Ag$_{4}$Tl$_{4}$S$_{6}$TeSe [P1, No. 1] | r2SCAN meta-GGA | theoretical E$_{gap}$ 0.0 eV